Crystal  Symmetry  Functional  Result
Y2SiMoO8  I-4  r2SCAN+D3(BJ)-ATM  lowest optical phonon at the zone centre (negative if imaginary) 91.73 cm⁻¹; mean electronic relative permittivity 4.307; long-wavelength refractive index (mean over directions) 2.075; birefringence (extraordinary less ordinary index) -0.086
NbMoB2  Amm2  DFT-PBEsol  lowest optical phonon at the zone centre (negative if imaginary) 212.8 cm⁻¹; electron-phonon coupling constant λ 0.469; electrons' mean free path at 300 K 7.714 nm